formula & method & energy relative to the starting structure [eV] \\
\hline
Si: silicon with 1 P and 2 Sb added, and 4 Si removed, in charge state +2, structure ee7ad8 & r²SCAN & -0.42 \\